Simulation summary

| formula | symmetry | theory | formation energy [eV/atom] |
|---|---|---|---|
| Ru4Ni | Immm, No. 71 | r²SCAN | 0.12 |
| TiMoN2 | R-3m, No. 166 | RPA@r²SCAN | -0.97 |